rev-vdW-DF2 predicts that one Ru atom on a free-standing 1H-NbS2 monolayer with a top-bottom S vacancy pair at the closest possible separation (remark: the same calculation in r2SCAN+rVV10 missed its lab check) has a −ΔE_ads at the most stable site, relative to the free atom of 7.05 eV, a saddle-point energy for permeation relative to the free atom of -5.11 eV, an energy of the Ru atom at its global minimum site, bulk Ru as reference of 0.11 eV, a saddle-point energy for Ru permeation through the sheet, relative to bulk Ru of 2.05 eV, an energy at the most stable site relative to an adatom on the pristine sheet of -1.55 eV and a transition-state energy of through-layer migration, adatom on the pristine layer as reference of 0.39 eV.
ωB97X-D3(BJ) predicts that the product complex of the gas-phase ligand exchange WOCl4 + Al(C2H5)3 → WO(C2H5)Cl3 + Al(C2H5)2Cl (singlet) has an aluminum–chlorine distance for the bond that the reaction forms of 2.26 Å and a Mayer bond order of the Al–Cl bond formed in the reaction of 0.70.
LDA gives the monoclinic P21/c phase of Hf0.5Zr0.5O2 with 3.12 cat.% Ge and an uncompensated O-vacancy site fraction of 3.12% (stress-free, Zr16Hf15GeO62 SQS supercell, one configuration) (remark: not checked against measurements) a shortest cell edge in the pseudocubic setting of 5.071 Å, an intermediate-length cell edge in the pseudocubic setting of 5.143 Å and a pseudocubic long-axis length of 5.250 Å.
PBEsol ΔSCF on r²SCAN+rVV10 geometries gives bare, unpassivated amorphous InGaZnO4 (remark: its lab check passed, but had no case like this; one small patch, and a learned potential made the glass; its calibration, in a metal, may not carry over) a BE(In 3d5/2) relative to E_vac for interior atoms ~5 Å beneath the surface (single-line experimental calibration) of 450.19 eV, a BE(Ga 2p3/2) relative to E_vac for interior atoms ~5 Å beneath the surface (single-line experimental calibration) of 1122.76 eV and a BE(Zn 2p3/2) relative to E_vac for interior atoms ~5 Å beneath the surface (single-line experimental calibration) of 1027.00 eV.
r²SCAN+rVV10 predicts that a T-phase (P4mm) BaTiO3 (001) layer between two grounded Ag (001) contacts (17 cation planes thick, ending in BaO, fcc Ag strained to fit the film, abrupt single-domain model, planes counted from the interface that the polarization points away from) (remark: not checked against measurements) has a mean cation Bader charge q_Bader in cation plane 13 of 1.56 e, a mean cation Bader charge q_Bader in cation plane 14 of 2.30 e, a mean cation Bader charge q_Bader in cation plane 15 of 1.56 e, a mean cation Bader charge q_Bader in cation plane 16 of 2.28 e and a mean cation Bader charge q_Bader in cation plane 17 of 1.53 e.
PBEsol on r²SCAN geometries gives the recoil ejection of O from the surface of bare monoclinic ZrO2(-111) slab (PKA: outermost O with 2 O–Zr bonds to the surface, direction: outward normal, cell: 1.33 nm², temperature: 0 K) (remark: not checked against measurements) a frozen-geometry removal energy E_rem of neutral O of 9.85 eV.
optB88-vdW//rev-vdW-DF2 gives *Ru(OH) → *RuO + *H over Ru(10-15) (remark: this method puts whole depositions too far uphill) a reaction energy with each species adsorbed separately of -0.43 eV.
RPBE gives interstitial B at the Σ3 (111)[1-10] symmetric tilt grain boundary in fluorite NiSi2 (Γ = 1/0.88 atoms/nm²) (remark: not checked against measurements) a Rice-Wang ΔW_sep per solute, most favorable free-surface site on either side of the fracture (< 0 embrittling) of 1.17 eV.
r²SCAN+rVV10 predicts that the reaction Si-C + NH3 → Si-NH2 + H-C of one molecule with one Si-C bond in Si40O40N18C10H14 model of amorphous SiOCN with 11 at.% hydrogen (at one 1.98 Å bond picked for a low transition state and for a low product, with the attacked Si bonded to 2 O, 1 N and 1 C, and the leaving C to 2 H and 2 Si at angles of 97°, 109° and 140° to the bond) (remark: barely checked against measurements; the glass is a bond-switching model; other bonds change too; probably about 0.2 eV too low, to judge by coupled cluster on molecules; includes the molecule's move from another atom, where it may react more easily) has a transition-state energy above the molecule's lowest state beside the bond of 0.60 eV.
r²SCAN-D4//PBE0-D3(BJ) gives the gas-phase reaction IrF5 → IrF4 + F (remark: not checked against measurements) a bond dissociation enthalpy (BDE) at 298 K of 199.7 kJ/mol.
ωB97M-V//ωB97X-D3(BJ) predicts that the gas-phase dissociative ionization e⁻ + BMe2(OMe) → BMe2 + OCH3⁺ (rearranged) + 2 e⁻ (remark: not checked against measurements) has a thermodynamic energy threshold E_thr at 0 K of 13.03 eV.
harmonic transition-state theory on optB88-vdW//rev-vdW-DF2 gives the surface reaction Si2H6(ads) + I(ads) → SiH3SiH2(ads) + HI(ads) on Cu(111) (remark: the same calculation in rev-vdW-DF2 missed its lab check on barriers; an adsorbate has partly split; close to its periodic image, so may depend on the cell's size; only an estimate, as no saddle converged) a log10 of the forward rate constant in site⁻¹ s⁻¹ at 200 °C and unit coverages of -2.8, a log10 of the forward rate constant in site⁻¹ s⁻¹ at 300 °C and unit coverages of 0.0 and a log10 of the forward rate constant in site⁻¹ s⁻¹ at 400 °C and unit coverages of 1.9.
r2SCAN predicts that polar o-phase HfO2 (Pca2_1) doped with Y on 6.25% of cation sites, with 1.56% of the O sites vacant for charge compensation and a further 1.56% vacant uncompensated (zero stress, single Hf30Y2O62 SQS, single domain, axis 1 ∥ long axis, axis 3 ∥ P (fluorite reference)) (remark: not checked against measurements) has a d33 of -2.0 pm/V, a d31 of -2.8 pm/V, a d32 of -1.7 pm/V, a d15 of -2.8 pm/V, a d24 of 7.1 pm/V and an effective d33,f of a film clamped by its substrate, along c of -3.33 pm/V.
HSE06 on r²SCAN geometries gives an In atom (neighbours O at 2.07, 2.12, 2.15, 2.30 and 2.34 Å; H at 2.05 Å; nearest metal Zn at 3.04 Å; 2.05 Å from the defect) at an O vacancy holding one H (charge 0; as H on metal; the missing O was bonded to 1 In, 1 Ga and 2 Zn; nearest metals Zn at 1.7 Å, Zn at 1.9 Å, Ga at 2.2 Å, In at 2.3 Å and Zn at 2.8 Å) in a-InGaZnO (In:Ga:Zn = 1:3:6) (remark: a learned potential made the glass; it may ionize in a larger cell; this form is never the stable one in HSE06) a local s spin magnetization inside the PAW sphere of 0.007 electrons, a p contribution to the atom's net spin in its projector augmented-wave (PAW) sphere of 0.006 electrons and a d contribution to the atomic spin moment inside the PAW sphere of 0.004 electrons.
r²SCAN+rVV10 gives SiMeCl3 adsorbed on bare α-Al2O3(0001) (coverage 0.73 per nm², intact) (remark: at best metastable, as a reacted form is lower in r2SCAN+rVV10) an adsorbate charge state from Bader charge analysis (net charge, electron gain negative) of 0.00 e and an adsorption-induced vacuum level shift of -0.29 eV.
rev-vdW-DF2//r²SCAN+rVV10 gives adsorbed SiI4 on unpassivated Ge(100) with a p(2×2) buckled-dimer reconstruction (coverage 0.78 per nm², reacted: split into SiI2 (on Ge) and 2 × I (on Ge), 2 I-Si bonds opened) (remark: the same calculation in r2SCAN+rVV10 missed its lab check; other products may be lower) a reaction energy for chemisorption from the gas, with reaction at the surface (negative = exothermic) of -2.66 eV.